Ti₁₅Pb₁₆GeO₄₈ (I4/mmm, No. 139) was studied in r²SCANh, where its theoretical band gap equals 2.58 eV.
Within r²SCAN+rVV10, GaCoFe₃ (Cm, No. 8) is found to have a bulk modulus of 170 GPa.
Within HSE06 hybrid DFT, Ba6PtTi5O18 (P3m1) is found to have a theoretical least direct gap of 3.70 eV and a theoretical band gap with spin-orbit coupling of 3.37 eV.
Within r2SCAN meta-GGA, In₂La₂BaO₇ (P4₂/mnm, No. 136) is found to have a binding energy of a hydrogen-like donor of 16.4 meV, an orbital radius of a hydrogen-like donor of 19.4 Å and a static permittivity that screens a point charge of 22.3.
pyrochlore yttrium dititanate was studied in HSE06 hybrid DFT, where its theoretical least direct gap equals 4.56 eV, its density equals 5.02 g/cm³ and its energy above competing phases equals -5 meV/atom. In experiments on it, the density is 5030 kg/m³.
Within RPA on RPBE's orbitals, for r²SCAN's lowest face, Ti₂CH (R3̄m, No. 166) is found to have a surface energy by the RPA of 1.49 J/m².
Within r²SCAN+rVV10, NbO₅As (P4/n, No. 85) is found to have a formation energy of -2.15 eV per atom.
Within r²SCAN+rVV10, Sn₄RhLi (I4/mcm, No. 140) is found to have a formation energy of -0.36 eV per atom.
Within r2SCAN meta-GGA, the (0001) surface of Co3Ge2 (R-3m) is found to have a surface energy of 1.37 J/m².
Within r²SCANh, VTa₇Mg₁₆N₂₄ (Pm, No. 6) (spin polarisation off) is found to have a formation energy of -1.26 eV per atom.
Within r2SCAN meta-GGA, MgPr₂Ge₂ (P4/mbm, No. 127) is found to have a density of 5.98 g/cm³, an energy above competing phases of -29 meV/atom and a states at Fermi level of 0.35 per eV per atom.
MgCaGeO₄ (Pnma, No. 62) was studied in G0W0@r²SCAN, where its theoretical band gap by G0W0 equals 6.78 eV.
Within HSE06 hybrid DFT, ZnK₂SiO₄ (Pca2₁, No. 29) is found to have a net magnetic moment of 0.00 μB per atom.
Within r2SCAN meta-GGA, Mn₁₁Ge₈(001) surface (Pnma, No. 62) (remark: on (001), with the saddle 0.08 eV below the gas) is found to have a barrier to splitting gaseous H2O in r2SCAN of 0.00 eV.
VTi₇N₈ (Fm3̄m, No. 225) was studied in DFT (PBEsol), where its net magnetic moment equals 0.00 μB per atom.
Within r2SCAN meta-GGA, ScYS₂ (R3̄m, No. 166) is found to have a volume of 19.4 Å³ per atom.
La3Ni2O7 (Cmcm) was studied in r²SCAN, with faces that a learned potential relaxed and DFT didn't, where its formation energy of a 5 nm particle, from slabs that a learned potential relaxed and DFT didn't equals -2.636 eV per atom.
Within GW (G0W0@r²SCAN), calcite-type scandium orthoborate (start: r²SCAN) is found to have a theoretical band gap of 7.60 eV.
Within r2SCAN meta-GGA, MnHf₅Sb₂ (I4/mcm, No. 140) is found to have a shear modulus of 62 GPa and a Young's modulus of 158 GPa.
Within HSE06 hybrid DFT, SnMnI₄ (C2/m, No. 12) is found to have a theoretical least direct gap of 2.78 eV.
Sr₅O₄ (I4/m, No. 87) was studied in HSE06 hybrid DFT, where its theoretical least direct gap equals 1.47 eV and its theoretical band gap with spin-orbit coupling equals 0.56 eV.
Within HSE06 hybrid DFT, WDyB₄ (Pbam, No. 55) (remark: 4f levels left out) is found to have a theoretical least direct gap of 0.53 eV.
PbCsPS₄ (Pnma, No. 62) was studied in derived from HSE06, and from the study of self-trapping (r²SCAN, with the carrier's self-interaction removed), with any spin-orbit correction, where its theoretical band gap, with any spin-orbit shift, less the depth of the self-trapped hole's level equals 1.58 eV.
OsSbTe (P2₁/c, No. 14) was studied in r2SCAN meta-GGA, where its shear modulus equals 87 GPa and its Young's modulus equals 212 GPa.
Within the Bethe-Salpeter equation (on r²SCAN's bands), Ta₂Zn₃O₈ (C2/c, No. 15) (gap: HSE06) is found to have a binding energy of the lowest singlet exciton by the Bethe-Salpeter equation of 0.784 eV, a height of the first bright exciton above the lowest singlet of 0.000 meV, a separation of the lowest singlet from the first that isn't dark of 0.000 meV, a total oscillator strength of the first bright exciton of 0.27 per nm³, a best-polarised oscillator strength of the first bright exciton of 0.8 per nm³ and a height of the lowest singlet exciton above the lowest triplet of 67.6 meV.
Al₂MgSiN₄(010) surface (Pmn2₁, No. 31) was studied in r2SCAN meta-GGA (remark: on (010), next to Mg and N), where its energy of H2's fragments side by side in r2SCAN equals -0.90 eV.
zirconium(II) chloride (P6₃/mmc, No. 194) was studied in HSE06 hybrid DFT, where its theoretical least direct gap equals 2.00 eV.
Zn₁₆PbSi₇O₄₀ (Cm, No. 8) was studied in r2SCAN meta-GGA, where its volume equals 13.9 Å³ per atom.
In₆Ba₁₁O₃(001) surface (I4/mcm, No. 140) was studied in r2SCAN meta-GGA, where its adsorption energy of whole N2 in r2SCAN equals -0.63 eV.
Within r2SCAN meta-GGA, TcV₈Y₇O₃₂ (I4̄, No. 82) (remark: the magnetic order is undecided) is found to have a largest atomic moment of 2.49 μB, a magnetisation of 0.08 T and a lead of parallel spins over the best other order of 0.0 meV per magnetic atom.
double perovskite WMgLaNaO₆ (C2/m, No. 12) was studied in r2SCAN meta-GGA, where its formation energy equals -2.91 eV per atom.
Within r2SCAN meta-GGA, Ga₂La (P6/mmm, No. 191) (remark: another defect is cheaper) is found to have an energy of the cheapest swap of two unlike atoms of 4.51 eV.